Compound & Symmetry & Theory & E_f [eV per atom] \\
\hline
trigonal Mg11(CN2)9(OH)2Cl2 & No. 164 & r²SCAN+rVV10 & -1.00 \\
Mg2InAl3Te4Se4 & P1 & r²SCAN+rVV10 & -0.86 \\